Calculated properties

ReSTe (space group P6_3mc, hexagonal) by DFT-PBE (remark: doubtful: it includes the strain energy of another functional's geometry) → formation energy 0.02 eV/atom
WNbS4 (space group P-6m2, hexagonal) by PBE+D3(BJ) → formation energy -1.04 eV/atom
AlRuLa2O6 (space group P4/mmm, tetragonal) by DFT (r2SCAN) (remark: doubtful: it includes the strain energy of another functional's geometry) → formation energy -2.97 eV/atom
Bi4AsO4Br (space group C2/m, monoclinic) by PBE+D3(BJ) → formation energy -0.83 eV/atom